- amorphous InGaZnO4, Ga atom (with a share of the trapped electrons; neighbours O at 1.87, 1.90 and 1.93 Å; nearest metal Zn at 2.62 Å; 1.82 Å from the defect) at an O vacancy (charge 0; the missing O was bonded to 1 Ga and 3 Zn; nearest metals Zn at 1.7 Å, Zn at 1.8 Å, Ga at 1.8 Å, Zn at 2.6 Å and In at 3.4 Å): r2SCAN ΔSCF (remark: not checked against measurements; a learned potential made the glass) Ga 2p core-level binding energy shift relative to the Ga average in the defect-free film -0.22 eV